r2SCAN meta-GGA run on TaMn2 Laves phase (remark: In frozen waves, with the same functional and other k-points, the mode nearest to the one at 90 cm⁻¹ lies at 102, so that frequency is doubtful) finished: pressure shift rate of the highest-frequency vibrational mode = 3.1 cm-1/GPa, mode Grüneisen parameter γ(ω_max) = 1.03, min. Grüneisen γ (modes ≥ 50 cm-1) = 0.0, K = 118 GPa